According to MACE-MPA-0 (machine-learned potential), S$_{2}$Se$_{2}$Sn$_{7}$Te$_{3}$ (#166) has a lowest optical phonon at the zone centre (negative if imaginary) of -49.95 cm⁻¹.